DFT results

Within GGA-PBEsol, Cd$_{2}$SeTe (space group R3m) is found to have a lowest q = 0 optical phonon frequency ν$_{opt}$ (minus sign if imaginary) of 30.12 1/cm.